Simulation summary

rev-vdW-DF2//r²SCAN+rVV10 predicts that H adsorbed on clean NiAl(110), coverage 13.0 nm⁻² (cell area 0.92 nm²) (remark: r2SCAN+rVV10 missed its lab check on level shifts) has an E_vac − E_F of 4.60 eV and a ΔWF vs. unmodified surface of -0.28 eV.
r²SCAN+rVV10 predicts that a full inhibitor layer of isopropanol (bound by iPrOH → C3H7O* + ½ H2) on clean (0001) facet of Ru (1.57 nm² surface unit cell, packing density 3.8 molecules/nm²) has a work function φ of 3.11 eV.
r²SCAN+rVV10 predicts that a fully strained (unrelaxed in-plane) epitaxial Rh layer on Pd(100) (3 atomic layers) (remark: the program warned about an electronic state; the slab's magnetism may be an artefact) has a work function, φ of 5.06 eV, a shortest bond from the contact layer to a substrate Pd atom of 2.73 Å, a first-layer Bader charge per atom of 0.03 e, an absolute Hirshfeld spin moment per atom of the top layer of 0.37 μ_B and an E_d − E_F of the surface layer of -1.68 eV.
PBEsol on rescaled r²SCAN geometries predicts that a free-standing 0.44 nm thick (112) film of NbP in I41md (4 atomic layers, unlike faces with the top one Nb-terminated) (remark: this method missed its lab check on elements' work functions) has a mean work function φ (upper and lower surfaces) of 4.61 eV.
rev-vdW-DF2 gives an adsorbed layer of CHC on Si-terminated Mo3Si(110) (A = 1.35 nm²) a Φ at 0.7 adsorbates per nm² of 4.71 eV, a Bader net charge per adsorbed species (mean) at 0.7/nm² of -1.98 e, a Φ at 3.0 adsorbates per nm² of 4.44 eV, a Bader net charge per adsorbed species (mean) at 3.0/nm² of -1.87 e, a Φ at 4.4 adsorbates per nm² of 4.29 eV and a Bader net charge per adsorbed species (mean) at 4.4/nm² of -1.93 e.
rev-vdW-DF2 predicts that CH3/Mo(110) (A = 1.12 nm²) (remark: a forced packing, past saturation) has a Φ at 11.6 adsorbates per nm² of 3.89 eV and a Bader net charge per adsorbed species (mean) at 11.6/nm² of -0.45 e.
rev-vdW-DF2 predicts that SiCl/Pt(111) (A = 1.29 nm²) has a Φ at 7.0 adsorbates per nm² of 5.32 eV and a Bader net charge per adsorbed species (mean) at 7.0/nm² of 1.25 e.
r²SCAN+rVV10 gives (110)-oriented palladium with a clean surface (cell area 0.86 nm²) (remark: its electronic state is in doubt; r2SCAN+rVV10's magnetism here may be an artefact) an E_vac − E_F of 4.75 eV.